At the r²SCAN+rVV10 level, NiAl(110) deposited on PdCoO₂(01−12) (delafossite type) shows a spacing of 1.56 Å.

At the r²SCAN+rVV10 level, Hf(0001) deposited on TiO₂(110) (rutile structure) shows a spacing of 1.07 Å.

According to a dielectric-dependent hybrid with spin–orbit coupling, the BaTi₀.₅Hf₀.₅O₃/PbZrO₃ heterojunction on BaSnO₃(001) has a hole barrier from the first layer into the second of -0.805 eV, a calculated first layer's gap of 4.133 eV and a calculated second layer's gap of 3.521 eV.

According to r²SCAN+rVV10, a HoHg(100) [Pm-3m]/SrAg₅(11-21) [P6/mmm] junction has a work of separation of 2.30 J/m², a shortest distance across of 2.82 Å and a contact potential of -0.28 eV.